Computed values

DFT (r2SCAN) predicts that Fe4CoAs4 (No. 87) has a shear modulus μ of 33 GPa and a Young's modulus E of 88 GPa.
DFT (r2SCAN) predicts that ZnHf6N3 (No. 11) has a shear modulus μ of 94 GPa and a Young's modulus E of 237 GPa.
DFT (r2SCAN) predicts that CaBi2O5 (Pbca) has a shear modulus μ of 40 GPa and a Young's modulus E of 104 GPa.
r²SCAN+rVV10 predicts that Th3O4Te2 (No. 139) has a shear modulus μ of 46 GPa and a Young's modulus E of 108 GPa.
DFT (r2SCAN) predicts that BaThS3 (No. 62) has a shear modulus μ of 25 GPa and a Young's modulus E of 66 GPa.
DFT (r2SCAN) predicts that CaY8MgSi6O26 (No. 143) has a shear modulus μ of 53 GPa and a Young's modulus E of 140 GPa.
DFT (r2SCAN) predicts that Mg2Ta2Mo3Si2N10 (C2/m) has a shear modulus μ of 99 GPa and a Young's modulus E of 241 GPa.
DFT (r2SCAN) gives Ta2Mo2O11 (No. 166) a shear modulus μ of 25 GPa and a Young's modulus E of 63 GPa.
DFT (PBEsol) gives Cu2Sc2O5 (No. 33) a shear modulus μ of 61 GPa and a Young's modulus E of 162 GPa.
r²SCAN+rVV10 gives In2SbP (I-42d) a shear modulus μ of 28 GPa and a Young's modulus E of 71 GPa.
r²SCAN+D4 gives Sb4Se3 (No. 166) a shear modulus μ of 19 GPa and a Young's modulus E of 48 GPa.
DFT (r2SCAN) gives Ag2CdSiS4 (No. 121) a shear modulus μ of 17 GPa and a Young's modulus E of 47 GPa.